With r2SCAN meta-GGA, we obtain for tetragonal Al<sub>2</sub>MnSi (space group P4<sub>2</sub>/mnm, #136) a shear modulus of 90 GPa and a Young's modulus of 219 GPa.
Calculations on orthorhombic AlMn<sub>3</sub>MoAs<sub>4</sub> (space group Pmn2<sub>1</sub>, #31) with r²SCAN+rVV10 yield a magnetization M of 1.21 μ_B/atom.
With r2SCAN meta-GGA, we obtain for tetragonal CoFe<sub>2</sub> (space group I4/mmm, #139) an average volume per atom of 11.5 Å³/atom.
With r2SCAN meta-GGA, we obtain for orthorhombic dimagnesium silicate (space group Fddd, #70) a shear modulus of 36 GPa and a Young's modulus of 99 GPa. In experiments on Mg2SiO4 (orthorhombic, Pnma), the Young's modulus is 201 GPa (polycrystal, 293 K). In experiments on Mg2SiO4 (α (olivine), Pnma), the shear modulus is 81 GPa (300 K).